{"compound": "K2OsBr6", "space_group": "Fm-3m", "system": "neutral Br vacancy, 36-atom cell", "method": "PBEsol", "remark": "doubtful: the average over energy may be far from the value at the Fermi level itself, and can even change the other way", "density of states within about 0.4 eV of the Fermi level [states/eV per atom]": 0.505}
{"compound": "ordered ScSe0.5S0.5", "space_group": "P63/mmc, hexagonal", "system": "chlorine atom occupying a selenium lattice site (Cl_Se), 1 out of 8", "method": "HSE03", "density of states within about 0.4 eV of the Fermi level [states/eV per atom]": 0.357}
{"compound": "LaCu2Zn4", "space_group": "I4/mmm, tetragonal", "method": "MS-B86bl", "calculated band gap [eV]": 0.00}
{"compound": "ordered Mg0.5Cd0.5S0.5Se0.5", "space_group": "Pmn21, orthorhombic", "system": "(100) slab, 8.3 Å thick layer", "method": "HSE06", "calculated band gap [eV]": 3.19}